First-principles data

formula	space group	method	result
monoclinic Ag2GeHgSSe3	Cm, no. 8	r2SCAN+rVV10 shifted to the HSE06 gap	long-wavelength refractive index 2.97; clamped-ion dielectric permittivity ε(∞) 8.82; refractive index n (λ = 589 nm) 3.17; birefringence Δn at long wavelengths 0.179; birefringence Δn at 589 nm 0.341; direct absorption onset at α = 1 μm⁻¹ 0.87 eV
monoclinic C10H10F2N6O6	P2_1/c, no. 14	r2SCAN+rVV10 shifted to the HSE06 gap	long-wavelength refractive index 1.75; clamped-ion dielectric permittivity ε(∞) 3.07; refractive index n (λ = 589 nm) 1.80; birefringence Δn at long wavelengths 0.514; birefringence Δn at 589 nm 0.584; Abbe number (νd) 21
monoclinic PaBr5 (protactinium pentabromide)	P2_1/c, no. 14	r2SCAN+rVV10 shifted to the HSE06 gap	long-wavelength refractive index 2.02; clamped-ion dielectric permittivity ε(∞) 4.08; refractive index n (λ = 589 nm) 2.13; birefringence Δn at long wavelengths 0.082; birefringence Δn at 589 nm 0.099; Abbe number (νd) 11
tetragonal AsInS4	I-4, no. 82	r2SCAN+rVV10 shifted to the HSE06 gap	long-wavelength refractive index 2.39; clamped-ion dielectric permittivity ε(∞) 5.70; refractive index n (λ = 589 nm) 2.53; birefringence Δn at long wavelengths 0.062; birefringence Δn at 589 nm 0.054; Abbe number (νd) 13
tetragonal O5S2Y2Zr2	I4/mmm, no. 139	r2SCAN shifted to the HSE06 gap	long-wavelength refractive index 2.19; clamped-ion dielectric permittivity ε(∞) 4.77; refractive index n (λ = 589 nm) 2.25; birefringence Δn at long wavelengths 0.005; birefringence Δn at 589 nm 0.001; Abbe number (νd) 24
cubic Co4CuInSe8	F-43m, no. 216	r2SCAN shifted to the HSE06 gap	long-wavelength refractive index 3.63; clamped-ion dielectric permittivity ε(∞) 13.2; refractive index n (λ = 589 nm) 5.11; direct absorption onset at α = 1 μm⁻¹ 1.62 eV; computed absorption threshold measured from the band-gap energy 0.74 eV; direct absorption onset at α = 10 μm⁻¹ 1.91 eV
triclinic C7H16N2O4S	P-1, no. 2	r2SCAN+rVV10 shifted to the HSE06 gap	long-wavelength refractive index 1.61; clamped-ion dielectric permittivity ε(∞) 2.59; refractive index n (λ = 589 nm) 1.62; birefringence Δn at long wavelengths 0.030; birefringence Δn at 589 nm 0.029; Abbe number (νd) 68
Li3CaCrN3	R-3	r2SCAN shifted to the HSE06 gap	long-wavelength refractive index 2.60; clamped-ion dielectric permittivity ε(∞) 6.76; refractive index n (λ = 589 nm) 3.35; birefringence Δn at long wavelengths 0.264; birefringence Δn at 589 nm 1.825; direct absorption onset at α = 1 μm⁻¹ 1.90 eV